Simulation summary

Calculations on the Os<sub>2</sub>BaP<sub>2</sub> (001) surface (space group I4/mmm) (alternate slab termination) with GGA-PBE yield a surface energy of 0.88 J/m².
Calculations on the CuPbOBr (011) surface (space group P2<sub>1</sub>/m) with rev-vdW-DF2 (remark: perhaps lowered by a distortion) yield a surface energy of 0.24 J/m².
Calculations on the chalcopyrite GaCuS<sub>2</sub> (111) surface with r2SCAN meta-GGA (remark: may be polar) yield a surface energy of 0.74 J/m².
Calculations on the (110) surface of BaNiSi2 (space group Cmcm) (no spin) with r2SCAN meta-GGA yield a surface energy of 0.43 J/m².
Calculations on the (10-11) surface of AlB2-type ZrB2 (space group P6/mmm) with r2SCAN+rVV10 yield a surface energy of 3.23 J/m².
With r2SCAN meta-GGA, we obtain for the half-Heusler BiNiMg (110) surface (space group F-43m) (without spin polarization) a surface energy of 0.93 J/m².
Calculations on the Ni<sub>2</sub>MgLa<sub>2</sub> (201) surface (space group P4/mbm) (without spin polarization) with r2SCAN meta-GGA yield a surface energy of 0.92 J/m².
With GGA-PBE, we obtain for the (001) surface of CsPtPb4 (space group P4/nbm) a surface energy of 0.17 J/m².